Simulation summary

At the MACE-MPA-0 (machine-learned potential) level, Nb3W2 (space group #12) shows a cell volume per atom of 17 Å3/atom.